First-principles data

| formula | space group | method | transverse speed of sound in a polycrystal [km/s] | elastic Debye temperature [K] |
|---|---|---|---|---|
| ordered Pd₃Zn₀.₅Hg₀.₅ | P6̄m2, #187 | PET-OMAD-S (machine-learned potential) | 1.761 | 240.5 |